First-principles data

formula & space group & case & method & B–O–B bond angle [°] \\
\hline
h-boron nitride & P6$_{3}$/mmc, No. 194 & complex of a nitrogen-on-boron antisite and an oxygen atom occupying a nitrogen lattice site, at the measured lattice, charge +1, Cs symmetry, atom: the defect's O, with 2 B as neighbours & r²SCAN & 123 \\